GGA-PBEsol run on Zr2ScKO6 (space group Pmm2) finished: average electron effective mass = 0.71 m_e